Simulation summary

At the DFT (PBE) level, the (11-20) surface of Al2PAs (space group R-3m) (9.1 Å film) shows a mean nearest-neighbour distance of 2.493 Å, a height difference between the highest and lowest nuclei in the film of 7.504 Å and a shortest nearest-neighbor distance of 2.439 Å.